Calculated properties

Ga substituting for Sn (next to 6 S) in Sn3S4Se2 (P-3m1) (1 in 12) was studied in PET-OMAD-S+D3(BJ) (machine-learned potential), where its energy of substitution equals 0.50 eV.